Mg5CoO6 (space group C2/m) was studied in r2SCAN+U, where its net spin moment equals 0.00 μ_B/atom.

Within r2SCAN and r2SCAN+rVV10, HgZn3Te4 (space group Pmn21) is found to have a maximum Pockels coefficient r_max of 6.76 pm/V, a (n³r)_max of 173 pm/V and a maximum n³r/ε with ε along the applied field of 14.0 pm/V.

Ba3Sc2MoO9 (space group P-3m1) (at 300 K) was studied in r2SCAN, where its 50% quantile of the κ_L-weighted phonon frequency distribution for a 100 nm grain size equals 107 cm-1 and its 90% quantile of the κ_L-weighted phonon frequency distribution for a 100 nm grain size equals 318 cm-1.

Within r2SCAN, Na3AuS2 (space group R-3c) is found to have a calculated E_g^dir (with SOC) of 3.24 eV.

Within HSE06 + SOC, free carriers (electrons) in Ag2CdSiTe2Se2 (space group Fmm2, orthorhombic) is found to have a thermoelectric power at 900 K and a carrier density of 1e+18 cm⁻³ of -392 μV K⁻¹, a thermoelectric power at 900 K and a carrier density of 1e+19 cm⁻³ of -215 μV K⁻¹ and a thermoelectric power at 900 K and a carrier density of 1e+20 cm⁻³ of -110 μV K⁻¹.

Within r2SCAN, brannerite-type MgV2O6 (space group C2/m, monoclinic) is found to have an average vibrational frequency of the magnesium atoms of 263 cm-1, an average vibrational frequency of the vanadium atoms of 385 cm-1 and an average vibrational frequency of the oxygen atoms of 452 cm-1.

SmPd2Ge2 (space group I4/mmm, tetragonal) was studied in r2SCAN, where its 298 K rms displacement ⟨u_c²⟩^(1/2) of samarium atoms equals 0.092 Å, its rms thermal displacement of Sm atoms normal to the c axis at 298 K equals 0.084 Å, its 298 K rms displacement ⟨u_c²⟩^(1/2) of palladium atoms equals 0.098 Å, its rms thermal displacement of Pd atoms normal to the c axis at 298 K equals 0.100 Å, its 298 K rms displacement ⟨u_c²⟩^(1/2) of germanium atoms equals 0.088 Å and its rms thermal displacement of Ge atoms normal to the c axis at 298 K equals 0.092 Å.

Within HSE06 + SOC, p-type carriers in KBPO4F (space group Cc, monoclinic) (remark: The holes are so heavy that they may hop rather than move in bands, which the calculation assumes) is found to have a thermoelectric power at 300 K and a carrier density of 1e+18 cm⁻³ of 821 μV K⁻¹, a thermoelectric power at 300 K and a carrier density of 1e+19 cm⁻³ of 623 μV K⁻¹, a thermoelectric power at 300 K and a carrier density of 1e+20 cm⁻³ of 424 μV K⁻¹ and a thermoelectric power at 300 K and a carrier density of 1e+21 cm⁻³ of 224 μV K⁻¹.

Li3AmSb2 (space group P-3m1) (at 300 K) was studied in r2SCAN, where its 3rd-order/2nd-order force ratio in percent for thermal displacements with classical statistics equals 24, its percentage of the inverse lifetime of heat-carrying phonons due to four-phonon collisions equals 18 and its off-diagonal contribution to lattice thermal conductivity in percent equals 2.

Within r2SCAN+rVV10, Ge2SbS3 (space group P21/m) (at 600 K) (remark: metallic, and in good metals electrons carry most of the heat; the lattice part leaves out scattering by electrons, so may be too high) is found to have a b-axis lattice thermal conductivity of 2.4 W/m·K.

Within r2SCAN, wurtzite-derived MgGeN2 is found to have a mean static relative permittivity ε_s of 8.6, an average polar optical phonon energy ħω_po of 94 meV and a mean phonon frequency of 55 meV.

CaCuScSe3 (space group P21/m, monoclinic) was studied in r2SCAN + SOC (remark: The undoped crystal's own electrons and holes change the coefficient by 10 μV/K or more up to 10¹⁸ per cm³ at 600 K and up to 10¹⁹ at 900 K, and the second set's often at heavier doping and lower temperature too. Those values, of which some even have their sign reversed, hang on the gap, and on giving electrons and holes the same relaxation time. r2SCAN usually makes a gap too narrow. HSE06 gives these bands a gap of 1.21 eV), where its Seebeck coeff. (intrinsic, 3rd most conductive direction, 300 K) equals 333 μV K⁻¹, its Seebeck coeff. (intrinsic, 3rd most conductive direction, 600 K) equals 273 μV K⁻¹ and its Seebeck coeff. (intrinsic, 3rd most conductive direction, 900 K) equals 288 μV K⁻¹.

BaNi(PO4)2 (space group P-3) (at 600 K) was studied in r2SCAN+U, where its median MFP of heat-carrying phonons equals 5.7 nm, its v_median of heat-carrying phonons equals 3.0 km s⁻¹ and its median lifetime of heat-carrying phonons equals 2.4 ps.

Mg2SnGeP4 (space group I-4, tetragonal) was studied in r2SCAN, where its 298 K rms displacement ⟨u_c²⟩^(1/2) of phosphorus atoms equals 0.097 Å and its rms thermal displacement of P atoms normal to the c axis at 298 K equals 0.093 Å.

Ba3CuPtO6 (space group C2/c, monoclinic) (for T = 600 K) was studied in r2SCAN, where its lattice thermal conductivity κ_L in the a direction equals 2.8 W/m·K, its b-axis lattice thermal conductivity equals 1.8 W/m·K and its κ_L along c equals 2.7 W/m·K.

CaTeO3 (space group P21, monoclinic) was studied in r2SCAN, where its elastic constant C46 equals -2.1 GPa.